As on Si's site next to B on Si's site in α-quartz SiO2 (P3221) (charge +1, spin 1/2, about C1 symmetry, nucleus: O with 2 Si at 1.61 to 1.63 Å, 2.63 Å from the atom with the most spin) was studied in DD-PBE0 on HSE06 geometries (remark: HSE06, which gave the structure, may spread the hole too far), where its isotropic hyperfine parameter a for ¹⁷O equals -9.89 MHz, its anisotropic part b of the ¹⁷O hyperfine interaction (A∥ = a_iso + 2b) equals -4.74 MHz, its e²qQ/h for ¹⁷O equals -5.80 MHz and its integrated spin magnetization in the atom's Voronoi volume equals 0.024 electrons.

N at an interstitial site (N_i) in monoclinic HfO2 (charge 0, spin 1/2, about C1 symmetry, nucleus: O with 3 Hf at 2.04 to 2.10 Å, 3.7 Å from the atom with the most spin) was studied in HSE06, where its isotropic hyperfine parameter a for ¹⁷O equals -1.95 MHz, its anisotropic part b of the ¹⁷O hyperfine interaction (A∥ = a_iso + 2b) equals -1.20 MHz, its e²qQ/h for ¹⁷O equals -1.07 MHz, its EFG asymmetry (Vxx − Vyy)/Vzz equals 0.61, its integrated spin magnetization in the atom's Voronoi volume equals 0.006 electrons and its net p-electron spin within the atom's projector augmented-wave sphere equals 0.005 electrons.

Within DD-PBE0 on HSE06 geometries, C on O's site next to a vacancy of O in α-Al2O3 (R-3c) (charge +1, spin 1/2, about C1 symmetry, nucleus: O with 4 Al at 1.87 to 1.98 Å, 2.82 Å from the atom with the most spin) is found to have an isotropic hyperfine parameter a for ¹⁷O of -9.94 MHz, an anisotropic part b of the ¹⁷O hyperfine interaction (A∥ = a_iso + 2b) of -2.89 MHz, an e²qQ/h for ¹⁷O of 1.89 MHz and an integrated spin magnetization in the atom's Voronoi volume of 0.016 electrons.